First-principles data

SrCaSn2O6 (space group Pmn21) by DFT-r2SCAN => powder SHG coefficient 0.35 pm/V, largest nonlinear optical coefficient d with fundamental and second harmonic polarised in the same direction 0.85 pm/V, Miller's ratio 0.013 pm/V
half-Heusler TiPtSn (space group F4̄3m, No. 216) by DFT-r2SCAN => powder SHG coefficient 39.3 pm/V, largest nonlinear optical coefficient d with fundamental and second harmonic polarised in the same direction 53.8 pm/V, index of refraction 4.268, Miller's ratio 0.008 pm/V
ordered W₀.₅Mo₀.₅Se₁.₅S₀.₅ (space group P6̄m2, No. 187) by DFT-r2SCAN => powder SHG coefficient 12.9 pm/V, largest nonlinear optical coefficient d with fundamental and second harmonic polarised in the same direction 18.7 pm/V, Miller's ratio 0.010 pm/V
Ho₃CuSiS₇ (space group P6₃, No. 173) by DFT-r2SCAN => powder SHG coefficient 2.82 pm/V, largest nonlinear optical coefficient d with fundamental and second harmonic polarised in the same direction 6.06 pm/V, Miller's ratio 0.014 pm/V
SbO2 (space group Pna21) by DFT-r2SCAN => powder SHG coefficient 1.09 pm/V, largest nonlinear optical coefficient d with fundamental and second harmonic polarised in the same direction 1.94 pm/V, Miller's ratio 0.020 pm/V
ordered Mg₀.₅Zn₀.₅Te₀.₅Se₀.₅ (space group R3m, No. 160) by DFT-r2SCAN => powder SHG coefficient 15.1 pm/V, largest nonlinear optical coefficient d with fundamental and second harmonic polarised in the same direction 21.6 pm/V, Miller's ratio 0.134 pm/V
MgInAlF₆ (space group P312, No. 149) by DFT-r2SCAN => powder SHG coefficient 0.27 pm/V, largest nonlinear optical coefficient d with fundamental and second harmonic polarised in the same direction 0.39 pm/V, Miller's ratio 0.115 pm/V
ZnBeS2 (space group Pmc21) by DFT-r2SCAN => powder SHG coefficient 3.54 pm/V, largest nonlinear optical coefficient d with fundamental and second harmonic polarised in the same direction 7.69 pm/V, Miller's ratio 0.048 pm/V